{"formula": "HfZrMo4", "sg": "F-43m", "case": "on the lattice of HfZrCo4", "xc": "DFT-LDA", "N(E) within ~0.2 eV of E_F [states/eV per atom]": 0.645}
{"formula": "L12 Co3Ti", "sg": "Pm-3m, #221", "case": "+1.2% (110) biaxial strain", "xc": "DFT-LDA", "N(E) within ~0.2 eV of E_F [states/eV per atom]": 1.489, "average band velocity magnitude at E_F [10⁵ m/s]": 2.136, "near-E_F spin polarization [%]": -38.60, "highest spin moment of any atom [μB]": 0.893}
{"formula": "quaternary Heusler CoMnNiSn", "case": "+1% equibiaxial strain in (001), other strain components zero", "xc": "GGA-PBEsol", "N(E) within ~0.2 eV of E_F [states/eV per atom]": 0.873, "average band velocity magnitude at E_F [10⁵ m/s]": 3.203, "near-E_F spin polarization [%]": -45.46, "highest spin moment of any atom [μB]": 3.427, "strain energy [meV atom⁻¹]": 2.664, "mean biaxial stress (tension positive) [GPa]": 3.120}
{"formula": "AgAuCaLa", "sg": "F-43m, #216", "case": "constrained to the SrCaAuAg lattice", "xc": "HSE", "N(E) within ~0.2 eV of E_F [states/eV per atom]": 0.731, "average band velocity magnitude at E_F [10⁵ m/s]": 5.166}